DFT results

Ta5NbC6 in P-3m1, neutral Ta vacancy (site 2 of 3), 48-atom cell, from the pure elements by BEEF-vdW (remark: doubtful: it includes the strain energy of another functional's geometry) → E_form 3.9 eV
WPO5 in C2/c, Se substituting for O (site 3 of 3), 1 in 20 by r2SCAN meta-GGA → electronic DOS in a window of about ±0.4 eV centered on the Fermi energy 0.406 states/eV per atom
ScPd₂In₇ in No. 139, (100) face, 4.5 Å thick film by DFT (PBEsol) → work function φ 4.3 eV
Ti₂PdS₆ in No. 2 by MS-B86bl (remark: doubtful: it includes the strain energy of another functional's geometry) → ΔE_f -0.8 eV atom⁻¹
ThPtAl in No. 189, (10-10) face, 12.5 Å thick film by HSE06 hybrid DFT (remark: doubtful: it includes the strain energy of another functional's geometry) → γ_surf 1.6 J/m^2
Ga₂AlN₂P in No. 156, neutral missing N atom (next to 3 Al and 1 Ga), supercell size: 24 atoms by DFT (PBEsol) → electronic DOS in a window of about ±0.4 eV centered on the Fermi energy 0.177 states/eV per atom
barium magnesium fluoride (BaMgF₄) in No. 63, (010) face, 21.6 Å thick film by r2SCAN-L → E_vac − E_CBM 1.1 eV
L12 Pd₃Sn in No. 221, (311) face, 6.0 Å thick film by r2SCAN meta-GGA → γ_surf 1.5 J/m^2
ZrNiSi in No. 44 by r2SCAN meta-GGA → length of lattice vector a 3.934 angstrom, unit-cell edge length b 6.656 angstrom, c lattice constant 6.871 angstrom, ρ 6.572 g/cc, mean NN distance 2.452 angstrom, minimum interatomic distance 2.292 angstrom
Ti₂NbPd₈ in No. 2, Cu dopant on a Pd site (site 1 of 4), 1 of 24 replaced by BEEF-vdW → electronic DOS in a window of about ±0.4 eV centered on the Fermi energy 0.630 states/eV per atom
Ca₂MgAu₃Al₄ in No. 21, Ge dopant on an Al site (site 3 of 3), 1 of 12 replaced by HSE06 hybrid DFT → substitution energy -0.3 eV
Cs₂Ti₂TeSe₃ in No. 1 by SevenNet-0 (machine-learned potential) → bulk elastic modulus 12 GPa